Simulation summary

Pu3Cl7F in Cm, no. 8
functional: r²SCAN+rVV10
nearest neighbours (Pu–F): 2.42 Å
nearest neighbours (Pu–Cl): 2.73 Å

CrFe14Co in Cmmm
functional: r2SCAN
nearest neighbours (Fe–Fe): 2.45 Å
nearest neighbours (Fe–Co): 2.46 Å
nearest neighbours (Cr–Fe): 2.48 Å

YNi3Cu9 in C2/m, no. 12
functional: r2SCAN
nearest neighbours (Ni–Cu): 2.38 Å
nearest neighbours (Cu–Cu): 2.39 Å
nearest neighbours (Y–Cu): 2.92 Å

La4MgRu2 in P1
functional: r2SCAN
nearest neighbours (La–Ru): 2.55 Å
nearest neighbours (Mg–Ru): 2.69 Å